1. monoclinic C6H4S4 (P2_1/c, No. 14): LDA (remark: doubtful: it includes the strain energy of another functional's geometry) E_form 0.17 eV atom⁻¹
2. La2CuSn6 (Amm2): PBEsol calculated band-gap energy 0.00 eV
3. MnCo2Ge (Fm-3m), +0.8% biaxial strain in the (001) plane: BLYP mean atomic volume 12.4 Å³ per atom
4. Mg3Lu4Al (P4/mmm), on the lattice of Mg3Sc4Al: SevenNet-0 (machine-learned potential) elastic tensor component C44 31.96 GPa, Hill-averaged Poisson ratio 0.371, isotropic aggregate VP 3.737 km s⁻¹, polycrystalline shear wave velocity 1.691 km s⁻¹, ΘD (elastic) 201.3 K
5. tetragonal Cr2FeGaN (chromium iron gallium nitride) (P4/mmm, No. 123), (001) in-plane biaxial strain of +2.4%: HSE06 total magnetic moment per atom 1.62 μB per atom
6. Mn3Pd5 (P2/m): BEEF-vdW (remark: doubtful: it includes the strain energy of another functional's geometry) E_form -0.26 eV atom⁻¹
7. rhombohedral Bi4O3Te3 (R3m, No. 160): LDA (remark: doubtful: it includes the strain energy of another functional's geometry) E_form -0.60 eV atom⁻¹
8. epsilon-bismuth trioxide, uniaxial strain ε = +2% along [100]: evGW0@PBEsol strong-absorption onset (α = 10 μm⁻¹) 4.068 eV, reflectivity R(λ = 589 nm) 15.76 %, real refractive index (589 nm) 2.317, optical constant k at λ = 589 nm 0.000, real refractive index (193 nm) 2.398, optical constant k at λ = 193 nm 1.591; vs expt.: unstrained Bi2O3 (cubic): refractive index = 2.42 (at 589 nm)
9. orthorhombic ordered Cd0.2Hg0.6Mg0.2Se (Imm2, No. 44): HSE06 reflectivity R(λ = 589 nm) 23.71 %, real refractive index (589 nm) 2.822, optical constant k at λ = 589 nm 0.434, real refractive index (193 nm) 2.259, optical constant k at λ = 193 nm 1.482
10. tetragonal intermetallic LaYAgAl (P4mm, No. 99): r²SCAN density of electronic states g(E) within roughly 0.2 eV on either side of the Fermi level 0.689 states/eV per atom, mean Fermi velocity ⟨vF⟩ 3.351 10⁵ m/s
11. trigonal LiYbAg2P2 (lithium ytterbium silver phosphide) (P-3m1, No. 164): r2SCAN+rVV10 density of electronic states g(E) within roughly 0.2 eV on either side of the Fermi level 0.883 states/eV per atom
12. rhombohedral Hf3N2 (hafnium nitride) (R-3c, No. 167): PBEsol mean atomic volume 13.5 Å³ per atom
13. rhombohedral AuGa4Sb (gold gallium antimonide) (R-3m, No. 166), in the AuSn4Sb lattice: r2SCAN+SOC density of electronic states g(E) within roughly 0.2 eV on either side of the Fermi level 0.433 states/eV per atom
14. monoclinic ordered Cu2Zn0.5Hg0.5SnSe3Te (Cm, No. 8), uniaxial strain ε = +1.5% along [010]: PBEsol mean atomic volume 24.9 Å³ per atom
15. orthorhombic C5H7Br2N5 (Pnma, No. 62): TASK (remark: doubtful) hole effective mass mh* harmonically averaged over directions 2.853 m0
16. cubic intermetallic CuHf (Pm-3m, No. 221): PBEsol elastic tensor component C11 160.2 GPa, elastic tensor component C12 133.5 GPa, elastic tensor component C44 49.48 GPa, Hill-averaged Poisson ratio 0.403, isotropic aggregate VP 3.833 km s⁻¹, polycrystalline shear wave velocity 1.542 km s⁻¹